Tl2Sc2Gd2O (I4/mmm, no. 139) / r²SCAN / mean Bader charge (Gd) 1.51 e / mean Bader charge (Sc) 1.51 e / mean Bader charge (Tl) -2.25 e / mean Bader charge (O) -1.53 e
Ba3TeO4Br2 (Amm2, no. 38) / r²SCAN+rVV10 / mean Bader charge (Ba) 1.56 e / mean Bader charge (Te) 2.24 e / mean Bader charge (Br) -0.81 e / mean Bader charge (O) -1.33 e